Simulation summary

We ran r2SCAN molecular dynamics on one impact of a neutral 5 eV H atom on F-terminated Si(100)-(2×1) (one F per dimer atom) (impinging along the normal, aimed 0.1 Å from the highest Si, with the line 0.59 Å from an F atom 1.5 Å over the top and 0.10 Å from an Si atom in the top level, surface at 0 K) (remark: not checked against measurements; one trajectory, not a mean) and found that its θ_out of reflected H w.r.t. the surface normal is 55 ° and its change in flight direction of the H projectile on reflection is 125 °.